Simulation summary

Compound  Space group  Case  Theory  Remark  Result  measured
SnHfSi₂O₇  C2  -  r2SCAN  -  lattice constant a 7.013 Å; lattice constant b 8.667 Å; lattice constant c 4.661 Å; β of the conventional cell 100.5 °  -
Zr₈Al₂C₃N₃  P3̄m1  B-on-C substitution (B(C)) (site 1 of 2), on 1 of 9 sublattice sites  r2SCAN  -  lattice constant a 3.306 Å; lattice constant c 25.07 Å; mean distance from the doped site to its 6 nearest neighbours 2.360 Å; change in volume per atom 0.591 %  -
Cu₅Sb  C2/m  As-on-Sb substitution (As(Sb)), on 1 of 6 sublattice sites  r2SCAN  -  lattice constant a 8.161 Å; lattice constant b 3.762 Å; lattice constant c 5.406 Å; mean distance from the doped site to its 12 nearest neighbours 2.643 Å; change in volume per atom -1.362 %  -
HfGeO4  P-421m  Ga substituting for Ge, 1 in 4  r2SCAN  -  lattice constant a 4.647 Å; lattice constant c 6.146 Å; mean distance from the doped site to its 6 nearest neighbours 1.992 Å; change in volume per atom 1.415 %  -
ordered In₀.₅Ga₀.₅N  P4̄m2  O-on-N substitution (O(N)) (next to 4 In), on 1 of 16 sublattice sites  r2SCAN  -  lattice constant a 3.347 Å; lattice constant c 9.606 Å; mean distance from the doped site to its 4 nearest neighbours 2.188 Å; change in volume per atom 0.676 %  -
CsCl-type PdAl  -  Sn-on-Pd substitution (Sn(Pd)), with 3.12% tin  r2SCAN  -  lattice constant a 3.064 Å; mean distance from the doped site to its 8 nearest neighbours 2.790 Å; change in volume per atom 1.144 %  -
SnTeS₄  -  freestanding sheet  r2SCAN  -  lattice constant a 3.736 Å; lattice constant b 6.504 Å; height between the outermost atoms 3.034 Å  -
Be₂Zr  P6/mmm  -  r2SCAN  -  lattice constant a 3.813 Å; lattice constant c 3.252 Å; density 4.430 g/cm³; mean distance to the nearest neighbour 2.380 Å; shortest distance between two atoms 2.201 Å  a = 3.82, c = 3.25 Å (AlB2 type), density 4.429 g/cm³ (X-ray density)
germanium disulphide  Fdd2  vanadium-on-Ge substitution (site 1 of 2), on 1 of 12 sublattice sites  HSE06  -  lattice constant a 10.95 Å; lattice constant b 22.79 Å; lattice constant c 8.349 Å; mean distance from the doped site to its 4 nearest neighbours 2.218 Å; change in volume per atom 0.243 %  -
VWRhPt  Pmmm  Fe-on-W substitution (Fe(W)), on 1 of 8 sublattice sites  r2SCAN  doubtful  lattice constant a 3.807 Å; lattice constant b 3.847 Å; lattice constant c 3.886 Å; mean distance from the doped site to its 12 nearest neighbours 2.715 Å; change in volume per atom -0.435 %  -
InGa4PSb4  R3m  -  r2SCAN  -  lattice constant a 4.306 Å; lattice constant c 52.94 Å  -
Y2HfP3  P-3m1  Ti substituting for Y, 1 in 8  PBEsol  -  lattice constant a 3.807 Å; lattice constant c 9.382 Å; mean distance from the doped site to its 6 nearest neighbours 2.610 Å; change in volume per atom -2.853 %  -